DFT results

Within HSE, intermetallic FeRu3Al12 (Amm2) is found to have an energy of formation of -0.5 eV/atom.
Within SevenNet-l3i5 (machine-learned potential), Zn4SiGe3As8 (C2) is found to have a transverse speed of sound in a polycrystal of 1.999 km/s and an elastic Debye temperature of 233.8 K.
Within DFT-LDA, a neutral Te vacancy in KBiSTe (R3m) (28-atom cell, from the pure elements) (remark: doubtful: it includes the strain energy of another functional's geometry) is found to have a defect formation energy of 1.9 eV.
Within GGA-PBEsol, Ca_Ba in barium nickelate (P63mc) (substitution level 1/6) is found to have a lattice constant a of 5.527 Å, a lattice constant c of 4.799 Å, a mean distance from the doped site to its 18 nearest neighbours of 3.053 Å and a change in volume per atom of -1.989 %.
The (11-20) surface of iridium boride (IrB3) (P-6m2) (5.8-Å-thick slab) was studied in r²SCAN, where its mean distance to the nearest neighbour equals 1.798 Å, its distance between the film's outermost nuclei equals 4.452 Å and its shortest distance between two atoms equals 1.596 Å.
Mo substituting for Al (site 1 of 3) in TiAl2 (Cmmm) (1 in 24) was studied in r²SCAN, where its substitution energy equals 0.6 eV.
Within GGA-PBEsol, intermetallic RhCo3Pt (R3m) is found to have a density of states within about 0.2 eV of the Fermi level of 1.252 states/eV per atom, a spin polarisation near the Fermi level of -31.22 %, a shear modulus (Hill average) of 120.7 GPa, a Young's modulus (Hill average) of 311.4 GPa, an elastic constant C11 of 459.5 GPa and an elastic constant C12 of 166.3 GPa.
Within rev-vdW-DF2, W2Mo3S6Se4 (Cm) (remark: doubtful) is found to have a mean electron mass of 0.63 m_e.
The (001) surface of yttrium lead telluride (Y2PbTe4) (C2/m) (13.6-Å-thick slab) was studied in DFT-LDA (remark: doubtful: it includes the strain energy of another functional's geometry), where its surface energy equals 0.7 J/m2.
Within GGA-PBEsol, KCdBiCl6 (P312) is found to have a shear modulus (Hill average) of 5.63 GPa, a Young's modulus (Hill average) of 14.93 GPa, an elastic constant C11 of 30.81 GPa, an elastic constant C12 of 17.66 GPa and an elastic constant C13 of 10.09 GPa.
Within HSE, the intermetallic ZrTa2Al4 (101) surface (I4/mmm) (12.6-Å-thick slab) (remark: doubtful: it includes the strain energy of another functional's geometry) is found to have a surface energy of 2.1 J/m2.
Within r²SCAN, the (110) surface of tantalum selenide (Ta2Se3) (P21/m) (11.9-Å-thick slab) is found to have a surface energy of 1.2 J/m2.